Calculated properties

Formula	Symmetry	System	Functional	Remark	Surface formation energy [J m-2]
CaPtSn	Pnma, no. 62	(210) slab	DFT (r2SCAN)	-	0.9
AlB2-type B₂Ta	P6/mmm, no. 191	(112̄2) slab	DFT (LDA)	-	2.2
Au₂CaSi	Pnma, no. 62	(211) slab	DFT (r2SCAN)	perhaps lowered by a distortion	0.8
6H-IrO₃Sr	-	(111) slab	DFT (r2SCAN)	-	1.1